Compound & Space group & System & Theory & Remark & Ionization potential [eV] & expt. \\
\hline
InGaSe$_2$ & #164 & 2D slab, 2L & LDA & - & 5.70 & - \\
SnTe & #166 & 2D slab, 1L & GGA-PBEsol & - & 4.55 & - \\
zinc blende GaAs & #216 & (110) slab, 4.0 Å thick layer & HSE06@PBE & - & 5.59 & ionisation energy = 5.56 eV (single crystal, (110) face, cleaved surface, photoelectric yield) \\
MgZnO$_2$ & #31 & (100) slab, 6.6 Å thick layer & PBE0@PBE & - & 7.65 & - \\
Sn$_3$PtSe$_8$ & #12 & 2D slab, 2L & vdW-DF-cx & - & 5.81 & - \\
In$_2$GaAs$_3$ & #156 & (11-20) slab, 8.4 Å thick layer & HSE06+D3(BJ) & - & 5.34 & - \\
SnSi$_2$Ge$_3$ & #44 & (010) slab, H-capped slab of thickness 12.1 Å & GGA-PBEsol & - & 4.14 & - \\
KAlMo$_2$O$_8$ & #164 & (10-10) slab, 9.7 Å thick layer & LDA & - & 6.67 & - \\
In$_2$GaAlP$_4$ & #8 & (010) slab, 6.0 Å thick layer & GGA-PBEsol & - & 5.57 & - \\
rock salt LiCl & - & (110) slab, 19.7 Å thick layer & GGA-PBE & - & 6.71 & - \\
InP & - & film, in (110) orientation,, ≈13 Å thick, P → Sb substitution at the outermost P sites & GGA-PBEsol & - & 4.33 & - \\
wurtzite InAs & - & (11-20) slab, 8.6 Å thick layer & r²SCAN & - & 5.34 & InAs (F-43m): ionisation energy = 5.3 eV (photoemission threshold) \\
ZrTiO4 & Pmn21 & (100) surface, 5.8 Å film & HSE03 & - & 8.48 & - \\
CaAl$_2$Ge$_2$ & #164 & (11-20) slab, 8.4 Å thick layer & GGA-PBE & - & 3.85 & - \\
α-LiAlO$_2$ & #166 & (11-20) slab, 5.6 Å thick layer & PBE0@PBE & - & 7.62 & - \\
rhombohedral Bi2Se3 & R-3m & sheet, 3 layers & PBE0@PBE & - & 6.15 & - \\
MnSb2F12 & P-1 & sheet, 1 layer & LDA & - & 8.46 & - \\
InAl3N4 & P3m1 & (11-20) surface, 4.8 Å film & GGA-PBEsol & - & 5.28 & - \\
Si3CGe2 & I-4m2 & (100) surface, 5.5 Å film, hydrogen-capped & GGA-PBE & - & 4.13 & - \\
Hf$_2$ZrSeS$_5$ & - & 2D slab & r²SCAN & - & 6.47 & - \\
Al$_2$O$_3$ & - & film, in (0001) orientation,, film thickness ~9 Å & r2SCAN+D3(BJ) & - & 7.03 & - \\
chalcopyrite CuAlS$_2$ & #122 & (110) slab, 9.4 Å thick layer & PBE+D3 & - & 5.54 & - \\
WSeTe & #186 & 2D slab, 3L & r²SCAN & doubtful & 3.40 & - \\
GaS & - & 2D slab & PBE+D3(BJ) & - & 6.37 & - \\